DFT results

| Formula | Case | Method | Remark | log10 of the backward rate constant in site⁻¹ s⁻¹ at 300 °C and unit coverages |
|---|---|---|---|---|
| the reaction HCHO* → HCO* + H* on Mo(110) precovered with 10.7 O per nm² | 1.12 nm² cell | harmonic transition-state theory on RPBE//rev-vdW-DF2 | the layer rearranges into a lower form than its reference; the layer has a lower arrangement that the search missed | 4.3 |